Simulation summary

Compound	System	Theory	Remark	+1/0 trap level above the silicon valence band edge [eV]	0/-1 trap level above the silicon valence band edge [eV]
H interstitial near the Si(111) interface with SiO2	9.0 Å into the Si from interface 2, bonded to 2 Si at charge +1, bonded to 1 Si at charge -1	TASK	one site in one model; a metastable level in HSE06; the same calculation in HSE06 missed its lab check	0.75	0.57